First-principles data

Calculations on ZrTeFI (space group P1, no. 1) with r2SCAN+D3(BJ) yield an energy per atom referenced to the R3m-ordered phase with 40% unlike pairs of 11.93 meV per atom.

With PET-MAD-S 1.6 (machine-learned potential), we obtain for ZnTa2O6 (space group C2, no. 5) (-2.4% biaxial strain in the (001) plane) a strain-induced change in total energy of 10.53 meV per atom and a mean in-plane stress (negative in compression) of -5.600 GPa.

Calculations on WCu7 (space group I4/mmm, no. 139) with EAM (force field) yield a shear modulus (VRH average) of 30.17 GPa, an isotropic Young's modulus in the Voigt–Reuss–Hill (VRH) scheme of 83.31 GPa, an elastic modulus C11 of 216.9 GPa, an elastic modulus C12 of 20.89 GPa, an elastic modulus C13 of 112.4 GPa and an elastic modulus C33 of 120.7 GPa.

With mBEEF, we obtain for ZrPt2SSe5 (space group P3m1, no. 156) (on the lattice of VPt2SSe5) a mean density of states in a window of roughly ±0.2 eV centred on E_F of 0.137 states/eV per atom.